DFT results

Task: estimate the DFT-HSE06 result for an O atom (bonded to 3 Al at 1.76 to 1.80 Å; 1.9 Å into the amorphous Al2O3 from the interface) in a stack of amorphous Al2O3 on an amorphous InGaZn4O7 substrate (remark: one small model of the interface).
Answer: IAO-derived net atomic charge q(O) in the ground state -0.91 e